Computed values

NiAlNO (P4/nmm), (100) face, 7.1 Å film; DFT (PBEsol); DOS within ~0.2 eV of EF: 0.513 states/eV per atom
MnFeSn4 (I422); HSE06 hybrid DFT; DOS within ~0.2 eV of EF: 0.383 states/eV per atom; spin polarization near the Fermi level: -12.72 %; largest on-site spin moment: 3.647 Bohr magnetons
CoPd2 (I4/mmm), (001) face, 22.2 Å film; SOGGA; DOS within ~0.2 eV of EF: 1.068 states/eV per atom; spin polarization near the Fermi level: -67.52 %; largest on-site spin moment: 2.075 Bohr magnetons
Ti2ZnO (Cmcm), (001) face, 10.3 Å film; v2-sregTM; DOS within ~0.2 eV of EF: 0.673 states/eV per atom
LaSc2Al3 (P4/mmm); DFT (PBEsol); DOS within ~0.2 eV of EF: 0.511 states/eV per atom; shear modulus (VRH average): 39.02 GPa; Young's modulus (Voigt–Reuss–Hill average): 98.60 GPa; elastic constant C11: 84.37 GPa; elastic constant C12: 59.76 GPa; elastic constant C13: 60.19 GPa
Pt3Au (P4/mmm), (110) face, 3.9 Å film; DFT (PBEsol); DOS within ~0.2 eV of EF: 1.894 states/eV per atom
Ta4WMo (P4/mmm); HSE06 hybrid DFT; DOS within ~0.2 eV of EF: 0.775 states/eV per atom
YB (Cmcm), (100) face, 7.0 Å film; DFT-LDA; DOS within ~0.2 eV of EF: 0.681 states/eV per atom
PdAuSnSb, (11-20) thin film, about 8 Å thick, with Pb for the outermost Sn; HSE06 hybrid DFT; DOS within ~0.2 eV of EF: 0.348 states/eV per atom
Sn2HgS3 (I4/mmm), (100) face, 5.9 Å film; MVS; DOS within ~0.2 eV of EF: 0.313 states/eV per atom
BaPdP (P63/mmc), (11-20) face, 8.3 Å film; r2SCAN meta-GGA; DOS within ~0.2 eV of EF: 0.726 states/eV per atom
Ta4Mo (I4/mmm), (101) surface, 9.5 Å film; rMS-RPBEl; DOS within ~0.2 eV of EF: 1.034 states/eV per atom